Computed values

When Cu3MgMn4O12 (space group Im-3) is calculated with r2SCAN+U, the absolute difference between majority- and minority-spin VBM energies is 0.43 eV and the energy of the other spin channel's band edge above the conduction band minimum is 1.31 eV.
When CrO8P2Ra (space group C2/m) is calculated with r2SCAN+U, the absolute difference between majority- and minority-spin VBM energies is 0.45 eV and the energy of the other spin channel's band edge above the conduction band minimum is 2.33 eV.
We ran r2SCAN+U on Ca5Mn5O24Sr3Ti3 (space group P1) and found that its absolute difference between majority- and minority-spin VBM energies is 0.04 eV and its energy of the other spin channel's band edge above the conduction band minimum is 0.00 eV.
We ran r2SCAN+U on BaFe4Mn2O11 (space group Cc) and found that its absolute difference between majority- and minority-spin VBM energies is 0.31 eV and its energy of the other spin channel's band edge above the conduction band minimum is 0.41 eV.
When Cu2Mn3O8 (space group C2) is calculated with r2SCAN+U, the absolute difference between majority- and minority-spin VBM energies is 0.16 eV and the energy of the other spin channel's band edge above the conduction band minimum is 0.93 eV.
We ran r2SCAN+rVV10 on AgBr6GdNa2 (space group C2) and found that its absolute difference between majority- and minority-spin VBM energies is 0.02 eV and its energy of the other spin channel's band edge above the conduction band minimum is 0.97 eV.
We ran r2SCAN+rVV10 on C20H20CoN6O10 (space group P-1) and found that its absolute difference between majority- and minority-spin VBM energies is 0.38 eV and its energy of the other spin channel's band edge above the conduction band minimum is 0.00 eV.
When MnNa3Te6Ti2 (space group C2/m) is calculated with r2SCAN+rVV10, the absolute difference between majority- and minority-spin VBM energies is 0.23 eV and the energy of the other spin channel's band edge above the conduction band minimum is 0.38 eV.